compound & space group & system & method & remark & result \\
\hline
rhombohedral Mg$_{2}$BrCl$_{3}$ & R-3m & substitutional sulfur impurity at the chlorine site (SCl) & r²SCAN+rVV10 with HSE06 band edges & - & zero-phonon energy for electron capture at a centre of charge 0 3.95 eV; Franck–Condon shift for electron capture at charge 0 0.95 eV; mean phonon energy of the q → q − 1 electron-capture transition with q = 0 32 meV; lower-bound Huang-Rhys factor for capture of an electron by the defect with charge 0 29.8; classical electron capture barrier ΔE$_{b}$ (initial charge 0) 2.38 eV; peak photon energy emitted if electron capture by the 0 charge state is radiative 3.01 eV \\
two-layer pseudowollastonite (monocalcium silicate) & C2/c & substitutional dysprosium impurity at the calcium site (DyCa), Wyckoff position 8f (0.09, 0.24, 0.5), at the chemical potential limit most favorable to the defect & r²SCAN with HSE06 band edges & - & E$_{form}$ (E$_{F}$ at midgap) -0.93 eV \\
orthorhombic Ba(OH)$_{2}$·H$_{2}$O(0 1 0) surface & Pmc2$_{1}$ & terminated by OH over 2 H & r²SCAN+rVV10 & - & surface formation energy 0.36 J/m2 \\
Mn4GaAlC2 & P-6m2 & (0001) surface, ending in Ga over Mn & r²SCAN & - & work function 4.50 eV \\
Mg2Si2As3P & C2 & (30-1) surface, ending in As over Mg2Si2AsP & r²SCAN & - & position of filled surface states above the valence band edge 0.16 eV; unoccupied surface-state position below the conduction band edge 0.45 eV; tensile surface stress τ averaged over in-plane directions 0.5 N/m \\
A-site-ordered perovskite YCu3Mn4O12 & Im-3 & (100) surface, ending in YCu3O4 over 2 O & r²SCAN & - & work function 4.03 eV \\
monoclinic zirconium(IV) oxide & P2$_{1}$/c & hydrogen–vacancy complex (H$_{i}$–V$_{O}$) & HSE & - & metastable (3+/2+) thermodynamic transition level above the valence band edge 3.58 eV; metastable (3+/2+) thermodynamic transition level below the conduction band edge 1.63 eV \\
hafnon (hafnium(IV) silicate) & - & aluminum–aluminum complex (AlSi–AlSi) & HSE & - & (0/2-) thermodynamic transition level above the valence band edge 1.19 eV; (0/2-) thermodynamic transition level below the conduction band edge 6.05 eV \\
chalcopyrite silver selenogallate(1 0 2) surface & I-42d & terminated by Se over Ag$_{2}$Ga$_{2}$Se$_{2}$ & r²SCAN & - & calculated band gap at the surface 0.84 eV \\
pyrochlore-type scandium pyrosilicate & - & substitutional aluminum impurity at the silicon site (AlSi) & r²SCAN with HSE06 band edges & further charges may be stable & acceptor ionization energy (0/1-) 0.81 eV; (0/1-) thermodynamic transition level below the conduction band edge 4.87 eV \\
Nd7S6Cl9 & P2/c & (100) surface, ending in half a plane of Cl over Cl and Nd, from the bulk band edges & r²SCAN+rVV10 & 4f levels left out & conduction band minimum below the vacuum level 3.05 eV \\
orthorhombic cobalt digermanide (CoGe$_{2}$) & Cmce & (0 0 1) slab, terminated by half a plane of Ge over Ge & r²SCAN & - & surface formation energy 1.53 J/m2 \\
Al2(HPO3)3 & P63/m & (10-11) surface, ending in H over O and AlPO, from the bulk band edges & HSE & - & ionisation energy 8.79 eV \\
MgZnSeS & P3m1 & Se on S's site & r²SCAN with HSE06 band edges & Its formation energy is below zero at every Fermi level, so either the crystal takes up this defect in bulk, or a competing phase that would limit it isn't listed & number of unpaired electrons per defect of charge +1 1; number of unpaired electrons per defect of charge 0 0.00 \\
trigonal Ba$_{3}$P$_{6}$O$_{6}$N$_{8}$(0001) surface & P-3 & terminated by half a plane of Ba over Ba and 3 O & r²SCAN & - & surface formation energy 0.89 J/m2 \\
monoclinic Y$_{2}$Mo$_{3}$Si$_{4}$(0 1 0) surface & P2$_{1}$/c & terminated by YMo over Si & r²SCAN & - & work function 3.26 eV \\